DFT results

KLiFe2O4 (space group P6322); DFT-r2SCAN; largest atomic moment 3.48 μB; magnetisation 0.00 T; lead of parallel spins over the best other order -464 meV per magnetic atom